First-principles data

## IrRu₃(0001) slab (space group P6₃/mmc), 8.6 Å film
HSE06 hybrid DFT results
work function: 5.17 eV

## Rh₂ScSi₂(100) slab (space group I4/mmm), 3.9 Å film
HSE06 hybrid DFT results
remark: doubtful
work function: 4.66 eV

## Al₃RhMg₂(10-10) slab (space group P6₃/mmc), 13.6 Å film
vdW-DF-cx results
work function: 3.90 eV

## K2IrCl2Br4 (space group C2/m), (001) surface, 5.8 Å film
TASK results
work function: 6.00 eV

## La₂Ca₃(11-20) slab (space group R-3m), 3.7 Å film
HSE06 hybrid DFT results
work function: 2.91 eV

## MgZrIrIn (space group F-43m), (110) surface, 9.3 Å film
DFT-LDA results
work function: 3.54 eV

## Co₂Sc₅(001) slab (space group C2/c), 12.6 Å film
HSE06 hybrid DFT results
work function: 3.27 eV

## Sr5AgZn4 (space group P4/mmm), (110) surface, 10.7 Å film
r2SCAN meta-GGA results
work function: 2.66 eV